CO2 (P42/mnm, #136) (initial space group P42/mnm) was studied in r2SCAN+D4, where its ΔE relative to Pa-3 equals 8.78 meV atom⁻¹.
Within WC, MoO2 (Pbcn, #60) (remark: doubtful: it includes the strain energy of another functional's geometry) is found to have a ΔE relative to Pa-3 of -264.4 meV atom⁻¹.
Ga (Im-3m, #229) was studied in MACE-MPA-0 (machine-learned potential), where its ΔE relative to Pa-3 equals -10.24 meV atom⁻¹.
stishovite (SiO2) (P42/mnm, #136) was studied in r2SCAN-L, where its ΔE relative to Pa-3 equals -376.4 meV atom⁻¹.